Computed values

PBE0-D3(BJ)//ωB97X-D3(BJ) predicts that the dissociation of an isolated YOCl molecule into YO and Cl⁻ upon capture of a free electron (remark: not checked against measurements) has a thermodynamic energy threshold E_thr at 0 K of 1.13 eV.
PBE0-D3(BJ)//ωB97X-D3(BJ) predicts that the gas-phase dissociative electron attachment e⁻ + MoEtCl → MoCl⁻ + C2H5 (remark: not checked against measurements; a ground state's spin is unsure) has a thermodynamic energy threshold E_thr at 0 K of 1.31 eV.